{"formula": "monoclinic Ga1 In1 O4 Zn1", "sg": "P2/m, monoclinic", "case": "Al-vacancy pair (Al_Zn–V_In), Ga and Zn ordered in rows, charge -2, on the In site with 6 O at 2.15 to 2.21 Å, atom: O with 1 Zn at 1.88 Å and 2 In at 2.06 Å, 2.4 Å from the defect", "xc": "HSE06 ΔSCF on r2SCAN geometries", "remark": "such values missed their lab check", "O 1s XPS chemical shift vs. the equivalent site in the defect-free crystal [eV]": -1.64, "O 1s core-level binding energy shift relative to the average over O sites in the perfect crystal [eV]": -1.87}